With DFT (r2SCAN), we obtain for Zr-site Fe in m-ZrO2 (M_tot = 6 μ_B at q = +2, M_tot = 5 μ_B at q = +1) (remark: the spin is unsure; one charge would lose its carrier to a band; the host itself traps this carrier about as well; this method missed its lab check) a (+2/+1) defect level above the top of the valence band of -0.16 eV and a (+2/+1) defect level below the bottom of the conduction band of 4.32 eV.
With DFT (r2SCAN), we obtain for Si-site Ge complexed with an interstitial H atom in 4H-SiC (quasi-cubic Si site, spin moment 1 μB in charge state 0 and 0 μB in charge state -1) (remark: one charge is never the lowest (negative U); the pair isn't bound at some charges; such energies were too low in their lab check) an Eem^vert (e⁻ capture, initial q = 0) of 1.17 eV, an E_opt (vertical), electron photoionization to the conduction band from charge -1 of 2.32 eV, a classical (Franck-Condon) emission energy for radiative hole capture at charge -1 of 0.29 eV and a vertical photoionization energy for hole emission from charge state 0 of 1.43 eV.
With hybrid DFT (HSE06), we obtain for S on O's site next to Sn on Si's site in alpha-quartz SiO2 (space group P3221) (charge +3, spin 1/2, about C1 symmetry, nucleus: Si with 4 O at 1.57 to 1.75 Å, 2.95 Å from the atom with the most spin) (remark: the isotropic part lacks core polarization) a ²⁹Si HFC Axx (principal value of smallest magnitude) of 1.40 MHz, a ²⁹Si A-tensor principal component of second-largest magnitude of 2.34 MHz and a largest-magnitude principal value of the ²⁹Si hyperfine tensor of 2.74 MHz.
Calculations on TaF* on Si-terminated TaSi2(10-12) precovered with 15.7 Si*/nm² (A = 1.53 nm²) with r2SCAN+rVV10//rev-vdW-DF2 (remark: the same calculation in rev-vdW-DF2 missed its lab check on clean surfaces; the layer has a lower arrangement that the search missed; the layer is metastable) yield a formation energy w.r.t. Ta(s) + HF(g) + H2(g) of -2.45 eV.
With DFT (r2SCAN), we obtain for O-site F complexed with Al-site Ga in corundum (Al2O3) (ground-state configuration in each charge state) (remark: not checked against measurements) a relaxation volume ΔV_rel of the +1 charge state, Fermi energy at the valence band edge of 4.4 Å3, a trace of the relaxation volume tensor for q = +1, EF at the CBM of 12.4 Å3, a biaxial strain coefficient of the formation energy ((001) plane, tensile strain positive) in charge state +1, Fermi energy at the valence-band maximum of -34 meV/%, a dE_f/dε for uniaxial stress ∥ [100] (ε > 0 in tension, q = +1, EF = E_VBM, min. over orientations) of -39 meV/% and an upper limit over orientations of the formation energy vs. tensile strain slope, uniaxial stress along [100], charge +1, Fermi energy at the valence band edge of 2 meV/%.
With ωB97M-V/SMD//B3LYP-D4, we obtain for the cleavage, in aqueous solution, of the Si-O bond of the cluster Si(CH3)(OH)2-OSi(OH)3 modelling a low-k organosilicate, by HO2⁻ with an unbroken O-O bond (1 M etchant, 3 more waters treated explicitly, associative channel) (remark: this method missed its lab check) a free energy of activation ΔG_act (25 °C, max. rise from reactants or any prior minimum) of 69.9 kJ mol⁻¹, a log10(k_Eyring/s⁻¹) per bond at 25 °C with 1 mol/L etchant of 0.5 and a log_10 of the second-order transition-state theory rate constant per bond in M⁻¹ s⁻¹ (25 °C, dilute limit) of 4.0.
Calculations on N on O's site next to Sr on Hf's site in monoclinic HfO2 (space group P21/c) (charge +2, spin 1/2, on the O site with 3 Hf at a mean 2.08 Å, about C1 symmetry, nucleus: Hf with 7 O at 2.03 to 2.36 Å, 3.24 Å from the atom with the most spin) with hybrid DFT (HSE06) (remark: the isotropic part lacks core polarization) yield a smallest-magnitude principal value of the ¹⁷⁷Hf hyperfine tensor of 15.2 MHz, an intermediate-magnitude principal value of the ¹⁷⁷Hf hyperfine tensor of 15.3 MHz and a largest-magnitude principal value of the ¹⁷⁷Hf hyperfine tensor of 20.7 MHz.
Calculations on AlCl adsorbed on Al/Rh-terminated RhAl(110) precovered with 5.9 Al(CH3) per nm² (1.01 nm² cell) with r2SCAN+rVV10//rev-vdW-DF2 (remark: the same calculation in rev-vdW-DF2 missed its lab check on clean surfaces) yield an Ead (negative = bound) of -2.84 eV and a ΔΔE_ads vs. clean surface (positive = weaker binding) of 0.72 eV.
Calculations on Sc on Hf's site next to W on Hf's site in HfZrO4 (space group Pc) (polar orthorhombic phase, Hf and Zr in alternate (001) planes, charge 0, spin 1/2, about C1 symmetry, nucleus: W with 7 O at 1.94 to 2.23 Å, part of the defect and with the most spin) with PBEsol on HSE06 geometries (remark: transition-metal guests' couplings missed their lab check; much of the isotropic part may be the PAW potential's error; the PAW potential made test molecules' isotropic parts too large; the orbital term is left out, and may be large; the isotropic part lacks core polarization) yield an A_iso(¹⁸³W) of -112 MHz.
Calculations on an O atom (neighbours Ga at 1.84 Å (which has 4 O), Zn at 1.87 Å (3 O), Zn at 1.91 Å (4 O); 3.13 Å from the defect) at an O vacancy holding one H (charge +1; as H on metal; the missing O was bonded to 1 Ga and 2 Zn; nearest metals Ga at 1.7 Å, Zn at 2.0 Å, Zn at 2.2 Å, Zn at 2.9 Å and Zn at 3.8 Å) in amorphous Ga-Zn oxide (Ga:Zn = 1:1) with HSE06 ΔSCF on r2SCAN geometries (remark: not checked against measurements; a learned potential made the glass; without the cell's charged background, about 0.2 eV higher per unit of positive charge) yield an O 1s core-level binding energy shift relative to the O average in the defect-free film of -0.57 eV.
With transition-state theory on RPBE with r2SCAN+rVV10's prefactor, we obtain for a single Nb adatom on bare CoSi2(111), ending in a Si-Co-Si trilayer (remark: the same calculation in r2SCAN+rVV10 missed its lab check on barriers) a rate constant k_hop(25 °C) per path, easiest direction of 1.3e-24 s⁻¹, a rate constant k_hop(100 °C) per path, easiest direction of 3e-17 s⁻¹, a rate constant k_hop(250 °C) per path, easiest direction of 7.8e-09 s⁻¹ and a rate constant k_hop(400 °C) per path, easiest direction of 0.00036 s⁻¹.
With hybrid DFT (HSE06), we obtain for Al-site C in ordered In0.25Al0.75As (space group P-43m, No. 215) (alloy with ordered site occupancies) a d_min(C–As), q = -2 of 1.96 Å and a Δr(C) from the lattice site, q = -2 of 1.63 Å.